First-principles data

gas-phase dissociative electron attachment e⁻ + ZnMeCl → ZnMe + Cl⁻
functional: B2GP-PLYP-D3(BJ)//ωB97X-D3(BJ)
remark: not checked against measurements
minimum energy thermochemically required for the reaction at 0 K: 1.11 eV

polar Pca2₁ ZrO2 with anion-site N at 3.12% and charge-compensating O vacancies at 1.56% of the O sites, -2% biaxially strained single-domain (111) film, Zr32O61N2 cell, axes 1 and 3 along the long axis and the fluorite-referenced polarization, respectively
functional: LDA
remark: not checked against measurements
elastic stiffness coefficient c11 (Voigt notation): 426 GPa
elastic stiffness coefficient c22 (Voigt notation): 412 GPa
elastic stiffness coefficient c33 (Voigt notation): 394 GPa
elastic stiffness coefficient c23 (Voigt notation): 149 GPa
elastic stiffness coefficient c13 (Voigt notation): 153 GPa
elastic stiffness coefficient c12 (Voigt notation): 192 GPa